First-principles data

Crystal & Symmetry & System & Theory & Result \\
\hline
RbBaInTe3 & Cmcm & - & DFT-PBE & computed smallest direct band-gap energy Eg,dir 0.70 eV \\
C4CrV4 & I4/m, #87 & - & DFT (r2SCAN) & largest local moment 2.26 μ_B; magnetization 0.00 T; unsigned degree of spin polarisation at EF 0.0 %; energy of the lowest non-ferromagnetic order relative to the ferromagnetic state -81 meV per magnetic atom \\
La2O5Pt2 & P4_2/m, #84 & - & DFT (r2SCAN) & volume per atom 14.2 Å³/atom \\
B2Co3Y & P6/mmm, #191 & double counting: fixed, kelvin: 600 & PBEsol+DMFT at 600 K with a fixed double counting & magnetic-ion share of the DMFT DOS at the gap edge where that share is smaller (0 if gapless or if a wide band sets the gap) 0.0 % \\